Simulation summary

r2SCAN run on Mn5Ir (P-62m), Zn substituting for Mn (next to 2 Ir and 10 Mn), 1 in 30 (remark: doubtful: the reference from which the result counts may be unsound) finished: substitution energy = 0.19 eV
MACE-MPA-0 (machine-learned potential) run on AlB2-type magnesium diboride, Co atom occupying a Mg lattice site (Co_Mg), 1 in 8 finished: substitution energy = 0.30 eV
LDA run on Sb2AsS2 (C2/m), Sn substituting for As, 1 in 6 finished: substitution energy = 0.61 eV
HSE06 run on La3RhPt2In3 (P31m, #157), Sn atom occupying an In lattice site (Sn_In), 1 in 9 finished: substitution energy = -0.44 eV